First-principles data

Calculations on Ga3AlP2As2 [R3m] (+2% biaxial strain in the (11-20) plane) with r²SCAN yield a lowest optical phonon at the zone centre (negative if imaginary) of 58.96 cm⁻¹. With PET-OMat-S (machine-learned potential), we obtain for Ga₃AlPBi₃ [No. 38] a lowest optical phonon at the zone centre (negative if imaginary) of 21.46 cm⁻¹. With PET-MAD-S 1.6 (machine-learned potential), we obtain for Ag2ZnSiO4 [Pc] (-3% biaxial strain in the (001) plane) a lowest optical phonon at the zone centre (negative if imaginary) of 48.16 cm⁻¹. Calculations on CsHS [No. 11] ((010) in-plane biaxial strain of -0.5%) with r²SCAN yield a lowest optical phonon at the zone centre (negative if imaginary) of 21.38 cm⁻¹, a mean electronic relative permittivity of 2.699 and a long-wavelength refractive index (mean over directions) of 1.643. Calculations on AgCuTlInTe₄ [No. 82] with GGA-PBEsol yield a lowest optical phonon at the zone centre (negative if imaginary) of 33.20 cm⁻¹. With rev-vdW-DF2, we obtain for VSn₂S₃Se₃ [No. 146] a lowest optical phonon at the zone centre (negative if imaginary) of 48.04 cm⁻¹. With r²SCAN, we obtain for RbCdTlCl6 [P312] (on the lattice of CsCdTlCl6) a lowest optical phonon at the zone centre (negative if imaginary) of 41.79 cm⁻¹. Calculations on the palladium silicide Pd₄Si [No. 65] with PET-MAD-S 1.6 (machine-learned potential) yield a lowest optical phonon at the zone centre (negative if imaginary) of 83.17 cm⁻¹. With GGA-PBEsol, we obtain for Ag3CuAl4 [P4/mmm] a lowest optical phonon at the zone centre (negative if imaginary) of 29.05 cm⁻¹. With r²SCAN+D3(BJ), we obtain for BaBiO2I [I4mm] a lowest optical phonon at the zone centre (negative if imaginary) of 57.02 cm⁻¹, a mean electronic relative permittivity of 5.177, a long-wavelength refractive index (mean over directions) of 2.275 and a birefringence (extraordinary less ordinary index) of -0.234. With GGA-PBEsol, we obtain for the zinc oxide ZnO [No. 160] a lowest optical phonon at the zone centre (negative if imaginary) of 56.08 cm⁻¹. Calculations on C₂BiO₃ [No. 12] with HSE06+D3 (remark: doubtful: two programs disagree under rVV10) yield a lowest optical phonon at the zone centre (negative if imaginary) of 71.37 cm⁻¹.